At the r2SCAN+rVV10 level, monoclinic La₄AgTe₂Se (P2/m) shows an ωp of 2.35 eV, a root-mean-square Fermi velocity of 2.99 ×10⁵ m/s, a product of electrical resistivity ρ and carrier mean free path λ of 29.4 ×10⁻¹⁶ Ω m², a ħω_p,min of 2.00 eV, a Drude plasma energy (maximum over directions) of 2.85 eV and a best-axis ρλ of 21.0 ×10⁻¹⁶ Ω m².
According to r2SCAN+rVV10, La6Se5 (C2/m) has a real dielectric function ε1(633 nm) of -2.3 and an Im(ε) at 633 nm of 4.8.
According to r2SCAN+U shifted to the HSE06 gap, SrNi2Ti2O7 (Fmm2) has a long-wavelength index of refraction of 2.17, an ε∞ of 4.71, an index of refraction n for 589 nm light of 2.24, a birefringence in the long-wavelength limit of 0.057, an optical birefringence at 589 nm of 0.065 and an Abbe number of 23.
At the r2SCAN+rVV10 level, monoclinic La₄SiSbSe₂ (P2/m) shows a C46 of 20.1 GPa.
According to r2SCAN, W2Rh3B5 (Imm2) has a distance between nearest boron atoms of 1.77 Å, a dNN(Rh–B) of 2.14 Å and a dNN(W–B) of 2.20 Å.
According to r2SCAN, trigonal BaZr(PO₄)₂ (P3̄m1) has a mh (∥ ab) of 8.1 m0 and a c-axis hole mass mh,c of 6.8 m0.
At the r2SCAN level, hexagonal LaMgCo (P6̄2m) shows a dNN(Mg–Co) of 2.71 Å and a dNN(La–Co) of 3.08 Å.
At the r2SCAN level, ScAlSi2 (I-4m2) shows an electric field gradient (EFG) Vzz at scandium nuclei of 0.05 ×10²¹ V/m², an EFG asymmetry (Sc) of 0.00, a Sc NQCC (absolute value) of 0.252 MHz, a highest nuclear quadrupole resonance frequency of scandium of 0.054 MHz, an electric field gradient (EFG) Vzz at aluminum nuclei of -0.65 ×10²¹ V/m² and an EFG asymmetry (Al) of 0.00.
At the r2SCAN level, rhombohedral Pb₄GaSb₃O₁₃ (R3m) shows a r2SCAN Eg w/o SOC of 1.61 eV.
At the HSE06 level, monoclinic Ca₄HoO(BO₃)₃ (Cm) (remark: 4f levels left out) shows a calculated direct band gap of 6.24 eV.
At the r2SCAN+rVV10 level, monoclinic C₂H₆F₃NOSi (P2₁/c) shows an average electron effective mass of 1.60 m0.
At the r2SCAN level, cubic Ba₁₂Ag₆Al (Im3̄) shows a mean atomic volume of 42.2 Å³/atom.